- the gas-phase oxidative addition Rh(hfac)(CO)2 + CH3CH2I → Rh(C2H5)(hfac)I(CO)2, hfac: hexafluoroacetylacetonate: ωB97X-D3(BJ) first reactant's Hirshfeld charge on rhodium 0.25 e, R_C–I (reacting bond in reactant 2) 2.13 angstrom, MBO(C–I) for the reacting bond in the second reactant 1.03, reaction-site C charge in the second reactant from Hirshfeld population analysis -0.08 e
- gas-phase oxidative addition RhCp(CO) + H2S → RhHCp(SH)(CO): ωB97X-D3(BJ) first reactant's Hirshfeld charge on rhodium 0.22 e, R_S–H (reacting bond in reactant 2) 1.34 angstrom, MBO(S–H) for the reacting bond in the second reactant 0.99, Hirshfeld charge of the sulfur atom in the second reactant -0.13 e